DFT results

ωB97X-D3(BJ) predicts that the ligand-exchange TS, Sn(CH3)4 + SiH3N(CH3)2 → Sn(N(CH3)2)(CH3)3 + SiH3CH3, in the gas phase (reaction path with 2S+1 = 1) has a magnitude of the imaginary frequency of 224 cm-1 and a total Hirshfeld charge on the first reactant's atoms of -0.06 e.

ωB97X-D3(BJ) gives the GeH2(NH2)2 + NH3 → GeH(NH2)3 + H2 TS (protolysis, gas phase) (reaction path with 2S+1 = 1) a magnitude of the imaginary frequency of 1329 cm-1 and a total Hirshfeld charge on the first reactant's atoms of -0.15 e.

ωB97X-D3(BJ) predicts that the IrF6 + PH3 → Ir(PH2)F5 + HF TS (protolysis, gas phase) (quartet path, step 2 of 2) has a magnitude of the imaginary frequency of 146 cm-1, a total Hirshfeld charge on the first reactant's atoms of -0.24 e and a net spin population on the first reactant's atoms of 2.13.

ωB97X-D3(BJ) gives the transition state of the gas-phase protolysis WOF4 + CH3CH(CH3)OH → WO(CH3CH(CH3)O)F3 + HF (singlet path) a magnitude of the imaginary frequency of 717 cm-1 and a total Hirshfeld charge on the first reactant's atoms of -0.17 e.